Simulation summary

[r2SCAN] AcBiO2Se (#107): high-frequency dielectric constant ε_∞ = 7.34, wavenumber of the lowest optical phonon at the Γ point = 52 1/cm, maximum phonon frequency ω_max at Γ (with NAC) = 507 1/cm, average polar-mode frequency ⟨ω⟩ = 63 1/cm
[r2SCAN] Cs2NaBAs2 (Immm): high-frequency dielectric constant ε_∞ = 4.69
[r2SCAN] Al2VO4(PO4) (#1): high-frequency dielectric constant ε_∞ = 2.58, wavenumber of the lowest optical phonon at the Γ point = 64 1/cm, maximum phonon frequency ω_max at Γ (with NAC) = 1237 1/cm
[r2SCAN] AlSi2O4(PO4) (P1): high-frequency dielectric constant ε_∞ = 2.23, wavenumber of the lowest optical phonon at the Γ point = 59 1/cm, maximum phonon frequency ω_max at Γ (with NAC) = 1283 1/cm
[HSE06] CaFe2O4-type BaLa2O4: high-frequency dielectric constant ε_∞ = 3.96, minimum optical vibrational frequency = 38 1/cm, phonon ω_max = 558 1/cm
[r2SCAN] KCaIrH6 (#216): high-frequency dielectric constant ε_∞ = 3.48, wavenumber of the lowest optical phonon at the Γ point = 128 1/cm, maximum phonon frequency ω_max at Γ (with NAC) = 2052 1/cm, average polar-mode frequency ⟨ω⟩ = 133 1/cm
[r2SCAN] ThSe2 (#11): high-frequency dielectric constant ε_∞ = 10.03, minimum optical vibrational frequency = 32 1/cm, maximum phonon frequency ω_max at Γ (with NAC) = 226 1/cm, total width of the hyperbolic bands = 147 1/cm, wavenumber of the lowest infrared-active vibration = 38 1/cm
[r2SCAN] Ba2TiO4 (#63): high-frequency dielectric constant ε_∞ = 4.63, wavenumber of the lowest optical phonon at the Γ point = 49 1/cm, maximum phonon frequency ω_max at Γ (with NAC) = 624 1/cm, average polar-mode frequency ⟨ω⟩ = 164 1/cm
[r2SCAN] KAuS2 (#127): high-frequency dielectric constant ε_∞ = 5.98, wavenumber of the lowest optical phonon at the Γ point = 24 1/cm, maximum phonon frequency ω_max at Γ (with NAC) = 357 1/cm
[r2SCAN] SbS2 (C2/m): high-frequency dielectric constant ε_∞ = 8.30
[r2SCAN] SrPbCl4 (#31): high-frequency dielectric constant ε_∞ = 3.86
[r2SCAN] Na2(NO2)(NO3) (#1): high-frequency dielectric constant ε_∞ = 2.10, wavenumber of the lowest optical phonon at the Γ point = 51 1/cm, maximum phonon frequency ω_max at Γ (with NAC) = 1469 1/cm, average polar-mode frequency ⟨ω⟩ = 74 1/cm